crystal & symmetry & functional & B_0 [GPa] \\
\hline
Tl2CdGeS4 & I-42m & DFT-PBEsol & 34 \\
Zn₂Pd₃Nb & P4/mmm, No. 123 & DFT-PBEsol & 183 \\